First-principles data

Crystal & Symmetry & Case & experiment & Method & Remark & Conduction band minimum below the vacuum level [eV] \\
\hline
HfO$_{2}$ & P4$_{2}$/nmc & (100)-oriented surface, 3.6 Å film & HfO2 (phase not stated): electron affinity 2.5 eV & HSE06@PBE & - & 1.7 \\
MgInAlO$_{4}$ & R3m & (11$\bar{2}$0)-oriented surface, 8.2 Å film & - & PBE & - & 3.7 \\
wurtzite GaSb & P63mc & (10-10) surface, 7.6 Å film & GaSb (zinc blende, F-43m): electron affinity 4.06 eV & r2SCAN & - & 4.0 \\
InS & P6$_{3}$/mmc & 2D sheet, 1 layer & - & HSEsol & - & 4.3 \\
In2GaAl2As5 & R3m & (11-20) surface, 8.3 Å film & - & LDA & - & 4.2 \\
Ga$_{5}$P$_{2}$As$_{3}$ & R3m & (11$\bar{2}$0)-oriented surface, 7.9 Å film & - & r2SCAN & - & 4.0 \\
SnPbSTe & R3m & (11$\bar{2}$0)-oriented surface, 11.0 Å film & - & HSEsol & - & 4.0 \\
Ge$_{2}$BiSbTe$_{5}$ & Cm & (010)-oriented surface, 6.1 Å film & - & PBE & - & 3.6 \\
BiSbTe$_{3}$ & R3m & 2D sheet, 3 layers & - & optB86b-vdW & doubtful & 4.5 \\
zinc-blende AlSb & - & (110)-oriented surface, 15.4 Å film & electron affinity 3.65 eV (single crystal, (110) face, photoelectric threshold minus gap) & PBE & - & 4.2 \\
Ga$_{5}$As$_{4}$Sb & Cm & (010)-oriented surface, 4.1 Å film & - & HSE06@PBE & - & 3.4 \\
alpha-PbO2-type GeO$_{2}$ & - & (100)-oriented surface, 4.4 Å film & - & PBE & - & 5.9 \\
zinc-blende HgTe & - & (110)-oriented surface, 11.5 Å film & HgTe (F-43m): electron affinity 5.5 eV & PW91 & - & 4.3 \\
AgTlTe & Pnma & (010)-oriented surface, 7.3 Å film & - & LDA & - & 4.0 \\
monoclinic GaAlO3 & C2/m & (001) surface, 16.7 Å film & - & PBEsol & - & 4.8 \\
Pb$_{4}$SnS$_{5}$ & I4/mmm & (100)-oriented surface, 8.5 Å film & - & PBE & - & 3.3 \\
CdZnS$_{2}$ & P3m1 & (11$\bar{2}$0)-oriented surface, 7.9 Å film & - & PBEsol & - & 4.0 \\
zinc-blende CdS & - & (110)-oriented surface, 10.3 Å film & CdS (P63mc): electron affinity 4.5 eV & PW91 & - & 4.3 \\
wurtzite BeO & - & (10$\bar{1}$0)-oriented surface, 4.7 Å film & BeO (P63mc): electron affinity 1.5 eV & HSE06@PBE & - & 1.2 \\
Lu2S3 & R-3c & (0001) surface, 9.0 Å film & - & HSE06@PBE & - & 4.3 \\
SnSi$_{3}$ & P3m1 & (11$\bar{2}$0)-oriented surface, 8.0 Å film, hydrogen-capped & - & PBEsol & - & 3.3 \\
Na$_{3}$In$_{2}$CoO$_{6}$ & C2/m & (010)-oriented surface, 14.1 Å film & - & r2SCAN & - & 2.9 \\
PbCdTe$_{2}$ & R$\bar{3}$m & (10$\bar{1}$0)-oriented surface, 5.2 Å film & - & PBEsol & - & 4.0 \\
SiGe & Pmma & (001)-oriented surface, 11.1 Å film, hydrogen-capped & - & PBEsol & - & 3.7 \\